AgPSe [Pnma], +1.6% biaxial strain in the (001) plane by PBEsol => average volume per atom 22.3 A^3/atom